Simulation summary

4H-SiC, substitutional Ba on the Si site, 4H polytype, quasi-cubic (k) Si site, charge -2, no free-carrier scattering, 1e20 defects/cm³, averaged over directions
functional: HSE06 (partly with r²SCAN force constants) + T-matrix and Boltzmann transport
remark: the same calculation in r2SCAN missed its lab check on dopants that give free carriers; the defect's scattering is probably a little low; from a small supercell, whose images affect the defect strongly
300 K lattice thermal conductivity with phonon MFPs boundary-limited to 20 nm: 24.0 W/m-K
300 K lattice thermal conductivity with phonon MFPs boundary-limited to 100 nm: 48.8 W/m-K
300 K lattice thermal conductivity with phonon MFPs boundary-limited to 1000 nm: 74.0 W/m-K

ZnInGaO4 in R3m, Cr on Zn's site, ordered model, charge +2, 2 unpaired electrons, no free-carrier scattering, 1e20 defects/cm³, averaged over directions
functional: HSE06 (partly with r²SCAN force constants) + T-matrix and Boltzmann transport
remark: the same calculation in r2SCAN missed its lab check on dopants that give free carriers; the defect's scattering is probably a little low; leaves out scattering by the defect's spin or reorientation; the real, disordered material conducts heat much less well
300 K lattice thermal conductivity with phonon MFPs boundary-limited to 20 nm: 5.08 W/m-K
300 K lattice thermal conductivity with phonon MFPs boundary-limited to 100 nm: 8.70 W/m-K
300 K lattice thermal conductivity with phonon MFPs boundary-limited to 1000 nm: 14.6 W/m-K

wurtzite AlN in P6_3mc, substitutional Gd on the Al site, neutral, averaged over directions
functional: PBEsol (partly with r²SCAN force constants) + T-matrix and Boltzmann transport
remark: the same calculation in r2SCAN missed its lab check
lattice thermal conductivity (LTC) with 1 × 10^17 defects/cm^3 at T = 300 K: 309 W/m-K
phonon thermal conductivity at 300 K and a defect density of 1 × 10¹⁸ cm⁻³: 288 W/m-K
κph (T = 300 K, n_def = 1 × 10¹⁹ cm⁻³): 224 W/m-K
300 K lattice thermal conductivity at a defect density of 1E20 cm-3: 105 W/m-K
kL (300 K, defect conc. 1e21 cm⁻³): 27.3 W/m-K

bixbyite In2O3, substitutional Au on the In site, S6-symmetric In site, charge +2, no free-carrier scattering, 1e20 defects/cm³
functional: PBEsol (partly with r²SCAN force constants) + T-matrix and Boltzmann transport
remark: the same calculation in r2SCAN missed its lab check on dopants that give free carriers; the defect's scattering is probably a little low
300 K lattice thermal conductivity with phonon MFPs boundary-limited to 20 nm: 3.37 W/m-K
300 K lattice thermal conductivity with phonon MFPs boundary-limited to 100 nm: 5.55 W/m-K
300 K lattice thermal conductivity with phonon MFPs boundary-limited to 1000 nm: 9.24 W/m-K

zinc-blende GaSb, substitutional C on the Ga site, charge +1, no free-carrier scattering
functional: HSE06 (partly with r²SCAN force constants) + T-matrix and Boltzmann transport
remark: the same calculation in r2SCAN missed its lab check on dopants that give free carriers; the defect's scattering is probably a little low
lattice thermal conductivity (LTC) with 1 × 10^17 defects/cm^3 at T = 300 K: 40.8 W/m-K
phonon thermal conductivity at 300 K and a defect density of 1 × 10¹⁸ cm⁻³: 40.5 W/m-K
κph (T = 300 K, n_def = 1 × 10¹⁹ cm⁻³): 38.5 W/m-K
300 K lattice thermal conductivity at a defect density of 1E20 cm-3: 28.6 W/m-K
kL (300 K, defect conc. 1e21 cm⁻³): 13.4 W/m-K

cubic diamond (C), substitutional La atom, charge +1, no free-carrier scattering, 1e20 defects/cm³
functional: r²SCAN + T-matrix and Boltzmann transport
remark: this method missed its lab check on dopants that give free carriers
300 K lattice thermal conductivity with phonon MFPs boundary-limited to 20 nm: 56.9 W/m-K
300 K lattice thermal conductivity with phonon MFPs boundary-limited to 100 nm: 137 W/m-K
300 K lattice thermal conductivity with phonon MFPs boundary-limited to 1000 nm: 226 W/m-K

α-Al2O3 in R-3c, substitutional Au on the Al site, charge +2, no free-carrier scattering, 1e20 defects/cm³
functional: HSE06 (partly with r²SCAN force constants) + T-matrix and Boltzmann transport
remark: the same calculation in r2SCAN missed its lab check on dopants that give free carriers; the defect's scattering is probably a little low; may not be converged in the phonon mesh
κL (⊥ c, 300 K): 23.5 W/m-K
lattice thermal conductivity along the c axis at 300 K: 24.5 W/m-K

beta-Ga2O3 in C2/m, Na on Ga's site, octahedral Ga site, charge -2, no free-carrier scattering, 1e20 defects/cm³, axes b < c < a
functional: r²SCAN + T-matrix and Boltzmann transport
remark: this method missed its lab check on dopants that give free carriers; the defect's scattering is probably a little low
κph (∥ a, 300 K): 12.8 W/m-K
phonon thermal conductivity in the b direction at 300 K: 20.0 W/m-K
lattice contribution to the thermal conductivity normal to both the a and b axes at 300 K: 16.7 W/m-K

cubic InP in F-43m, substitutional N on the P site, neutral, 1e20 defects/cm³
functional: PBEsol (partly with r²SCAN force constants) + T-matrix and Boltzmann transport
remark: the same calculation in r2SCAN missed its lab check
lattice thermal conductivity at 300 K with defect scattering from the mass difference only: 48.8 W/m-K
lattice thermal conductivity at 300 K with defect scattering from force-constant changes only: 34.1 W/m-K

β-Si3N4 in P63/m, V on Si's site, charge -1, 2 unpaired electrons, no free-carrier scattering, 1e20 defects/cm³, averaged over directions
functional: HSE06 (partly with r²SCAN force constants) + T-matrix and Boltzmann transport
remark: the same calculation in r2SCAN missed its lab check on dopants that give free carriers; the defect's scattering is probably a little low; leaves out scattering by the defect's spin or reorientation; this method makes the pure crystal's conductivity far too high
lattice thermal conductivity at 300 K with defect scattering from force-constant changes only: 100 W/m-K